Calculated properties

[Stillinger-Weber (force field)] trigonal ZnCdS2 (space group P3m1, no. 156), +3% biaxial (10-10) strain at constant perpendicular cell length: strain energy = 20.13 meV atom⁻¹, ⟨σ∥⟩ (tension positive) = 4.448 GPa
[DFT-PBE] monoclinic Cu3Au7 (space group C2, no. 5), -3% equibiaxial strain in (100) (remark: doubtful): strain energy = 8.669 meV atom⁻¹
[GFN1-xTB (tight binding)] monoclinic GeSi2N4 (space group Cc, no. 9), -2.4% uniaxial strain parallel to [010]: strain energy = 4.614 meV atom⁻¹, uniaxial stress (tension positive) = -5.601 GPa
[DFT (LDA)] LiSbSe2, two-dimensional crystal, in-plane εxx = εyy = +2%: strain energy = 7.614 meV atom⁻¹, mean in-plane stress (σxx + σyy)/2 (negative in compression) = 2.881 N/m
[PET-OMAD-S (machine-learned potential)] tetragonal TaSiAs (space group P4/nmm, no. 129), +0.5% equibiaxial strain in (001): strain energy = 0.724 meV atom⁻¹, ⟨σ∥⟩ (tension positive) = 1.450 GPa
[PET-MAD-S 1.6 (machine-learned potential)] HfZr2TiN4 (space group Imm2), -0.75% biaxial strain in the (001) plane: strain energy = 2.329 meV atom⁻¹, ⟨σ∥⟩ (tension positive) = -4.433 GPa
[PBE+D3(BJ)] W4S3Se5 (space group P3m1), +1% biaxial strain in the (0001) plane: strain energy = 2.797 meV atom⁻¹, ⟨σ∥⟩ (tension positive) = 2.511 GPa
[DFT-PBE] gallium(III) nitride, uniaxial [1-100] strain of +2%, laterally clamped: strain energy = 4.490 meV atom⁻¹, uniaxial stress (tension positive) = 6.212 GPa
[DFT-PBE] tetragonal Si2CGe (space group P-4m2, no. 115), uniaxial [100] strain of -3%, laterally clamped (remark: doubtful): strain energy = 3.754 meV atom⁻¹
[DFT-PBEsol] cubic Co2ZnS4 (space group Fd-3m, no. 227), +2.4% biaxial (110) strain at constant perpendicular cell length: strain energy = 14.21 meV atom⁻¹, ⟨σ∥⟩ (tension positive) = 6.131 GPa
[PBEsol+D3] trigonal ZnCd5O6 (space group P-3m1, no. 164), +4.5% equibiaxial strain in (0001): strain energy = 29.44 meV atom⁻¹, ⟨σ∥⟩ (tension positive) = 8.325 GPa
[DFT (LDA)] LiScTe4 (space group P21/c), +0.75% shear strain between [010] and [001]: strain energy = 0.061 meV atom⁻¹, shearing stress (τ) = 0.109 GPa
[PET-OMat-S (machine-learned potential)] trigonal PbSnCaCl6 (space group P312, no. 149), -2.4% equibiaxial strain in (0001): strain energy = 3.768 meV atom⁻¹, ⟨σ∥⟩ (tension positive) = -0.779 GPa
[MACE-MPA-0 (machine-learned potential)] Si5Ge3 (space group P-43m), +2.4% biaxial strain in the (111) plane: strain energy = 12.35 meV atom⁻¹, ⟨σ∥⟩ (tension positive) = 3.682 GPa
[PET-OMat-S (machine-learned potential)] arsenopyrite (iron sulfarsenide), -1.5% equibiaxial strain in (100): strain energy = 8.047 meV atom⁻¹, ⟨σ∥⟩ (tension positive) = -6.142 GPa
[PET-OMAD-S (machine-learned potential)] orthorhombic PtNa2O2 (space group Immm, no. 71), +1.2% equibiaxial strain in (001): strain energy = 2.174 meV atom⁻¹, ⟨σ∥⟩ (tension positive) = 2.128 GPa
[DFT (LDA)] hexagonal titanium orthosilicate (space group P-6m2, no. 187), uniaxial [1-100] strain of +3%, laterally clamped: strain energy = 9.045 meV atom⁻¹, uniaxial stress (tension positive) = 4.783 GPa
[PET-OMat-S (machine-learned potential)] rhombohedral copper indium diselenide (space group R3m, no. 160), -2% uniaxial strain parallel to [11-20]: strain energy = 1.915 meV atom⁻¹, uniaxial stress (tension positive) = -1.194 GPa
[DFT-PBE] WMoGeSi3 (space group Amm2), -2.25% uniaxial strain along [001], other dimensions held: strain energy = 10.99 meV atom⁻¹, uniaxial stress (tension positive) = -11.61 GPa
[RPBE] tetragonal BST50 (space group P4mm, no. 99), +1.2% uniaxial strain parallel to [100]: strain energy = 0.994 meV atom⁻¹, uniaxial stress (tension positive) = 2.069 GPa
[PET-OMAD-S+D3(BJ) (machine-learned potential)] ScInO3 (space group R3c), +1.5% biaxial strain in the (10-10) plane, other dimensions held: strain energy = 6.134 meV atom⁻¹, ⟨σ∥⟩ (tension positive) = 5.282 GPa
[PET-OMAD-S (machine-learned potential)] orthorhombic tantala (space group Pmmn, no. 59), +1.5% uniaxial strain parallel to [001] (remark: doubtful): strain energy = 3.543 meV atom⁻¹, uniaxial stress (tension positive) = 4.610 GPa
[EAM (force field)] tetragonal PdCoFe2 (space group P4/mmm, no. 123), -1.2% uniaxial strain parallel to [001]: strain energy = 0.027 meV atom⁻¹, uniaxial stress (tension positive) = -0.027 GPa
[DFT-PBEsol] orthorhombic AuSi2N3 (space group Cmc21, no. 36), +2.4% biaxial (100) strain at constant perpendicular cell length: strain energy = 13.29 meV atom⁻¹, ⟨σ∥⟩ (tension positive) = 8.403 GPa